Computed values

When In3LiP2Te2 [No. 115] is calculated with N12, the formation enthalpy is -0.3 eV/atom.

We ran PET-MAD-S 1.6 (machine-learned potential) on triclinic CaGe2O5 (+3% biaxial strain in the (010) plane) and found that its E_strained − E_unstrained is 17.68 meV atom⁻¹ and its mean in-plane normal stress in the tension-positive convention is 7.977 GPa.

We ran HSE06 hybrid DFT on B2GaNSb2 [No. 156] and found that its formation enthalpy is 0.2 eV/atom.

We ran r2SCAN+D3(BJ) on Zr2GeBiTe2 [P-4m2] and found that its density is 8.366 g cm⁻³, its mean NN distance is 2.988 Å, its unit cell dimension a is 4.078 Å, its c is 8.585 Å and its average Bi-site bond length (8 nearest neighbors) is 2.953 Å.

When K2Fe2AlGaH12 [C2] (+3% biaxial strain in the (001) plane) is calculated with r2SCAN meta-GGA, the electron effective mass m* is 1.36 m₀.

We ran DFT (PBEsol) on Mg2Cu4SiGeS6Se2 [Cm] and found that its mean atomic volume is 19 A^3/atom.

When MnPt4CoNi3 [Imm2] (+2% biaxial strain in the (001) plane) is calculated with MACE-MPA-0 (machine-learned potential), the mean atomic volume is 14 A^3/atom.

When FHLa2S2 [No. 187] is calculated with DD-r2SCANH, the calculated energy gap is 3.4 eV.